[PET-OMat-S (machine-learned potential)] BaSnS3 in P63/mmc: formation energy = -1.03 eV per atom